{"formula": "SrPbTi2O6", "sg": "P4/mmm", "case": "-2% biaxial strain in the (001) plane", "xc": "hybrid DFT (HSE06)", "theoretical lowest direct bandgap [eV]": 3.220}
{"formula": "Ga3P2As", "sg": "Imm2", "xc": "GFN1-xTB (tight binding)", "polycrystalline shear modulus in the Voigt-Reuss-Hill approximation [GPa]": 34.98, "Young's modulus (Voigt–Reuss–Hill average) [GPa]": 88.97, "ν_VRH": 0.272, "HV (empirical estimate) [GPa]": 5.282, "vL (polycrystal) [km s⁻¹]": 5.168, "transverse acoustic velocity vT in polycrystalline form [km s⁻¹]": 2.894}